Computed values

1. hydroxylated α-cristobalite SiO$_{2}$(101) (single silanols, 4.9 OH/nm²), band of the Si-O stretch of O bonded to Hf and Si (mixed with the Hf-O stretch of O bonded to Hf and Si; motion of the slab's own bonds; one mode per cell) at the reacting site after the step O-Hf(C5H5)(OH)2* + H2O → O-Hf(OH)3* + CpH (earlier: HfCp(NMe2)3 binds at O-H and loses NMe2 as HNMe2, then H2O replaces the grafted group's NMe2 with OH, releasing HNMe2 (twice)), 1.6 nm² cell: rev-vdW-DF2 (remark: such values missed their lab check in r2SCAN+rVV10; the product may have lower forms) harm. freq. 1029 cm^-1
2. aminated monoclinic-phase HfO$_{2}$(001) surface with 3.8 nm⁻² bridging NH$_{2}$ plus 3.8 nm⁻² bridging OH, band of the symmetric N-H stretch of weakly hydrogen-bonded NH2 bonded to two Hf (one mode per cell) at the reacting site after the step N-H* + MoO2Cl2 → N-MoO2Cl* + HCl, 1.1 nm² cell: r²SCAN+rVV10 (remark: such values missed their lab check in r2SCAN+rVV10; the product may have lower forms) harm. freq. 3449 cm^-1, harmonic vibrational frequency upon H-to-D isotopic substitution 2495 cm^-1
3. dimerized Si(100) slab (2×1 reconstruction, one terminal H per dimer atom), band of the umbrella of CH3 bonded to O (2 modes per cell) at the reacting site after the step Si-H* + SiPh(OMe)3 → Si-SiPh(OMe)2* + MeOH, 1.2 nm² cell: r²SCAN+rVV10 (remark: the product may have lower forms) mean harmonic wavenumber weighted by IR intensity 1461 cm^-1, harmonic vibrational frequency upon H-to-D isotopic substitution 1104 cm^-1
4. amorphous InGaZnO$_{4}$ with a surface OH density of 6.9 nm⁻², band of the wag of CH2 bonded to C and O (mixed with the umbrella of CH3 bonded to C; 3 modes per cell) at the reacting site after the step O-H* + Si(OEt)4 → O-Si(OEt)3* + EtOH, 1.2 nm² cell: rev-vdW-DF2 (remark: such values missed their lab check in r2SCAN+rVV10; one small patch, and a learned potential made the glass; the product may have lower forms) mean harmonic wavenumber weighted by IR intensity 1362 cm^-1